DFT results

| formula | symmetry | system | method | remark | ω_max(Γ) [cm-1] |
|---|---|---|---|---|---|
| GaAl3As3Sb | Cm | -1.5% biaxial strain in the (100) plane | GGA-PBEsol | without LO-TO splitting | 361 |